Calculated properties

With transition-state theory on rev-vdW-DF2//r2SCAN+rVV10 (no better than guessing on published processes), we obtain for the initial uptake of bis(ethylcyclopentadienyl)ruthenium with no inhibitor on bare tetragonal W2N(001), of the β-Mo2N type versus methylated amorphous SiO2 (a model of SiOCH), with 2.8 Si-CH3 and 1.4 OH per nm² (precursor pressure of 10 Pa) (remark: this method missed its lab check on sticking probabilities; first steps on ideal surfaces, not a film's selectivity; one patch of a glass that a learned potential made; the slab has a lower form; the slab may have a lower form; this approach missed its lab check on selectivity; uptake on SiOCH may be too high; uptake on W2N(001) may be too high) a log10 of the uptake rate on W2N(001) over that on SiOCH (250 °C) of 17.8 and a log10 of the uptake rate on W2N(001) over that on SiOCH (350 °C) of 15.0.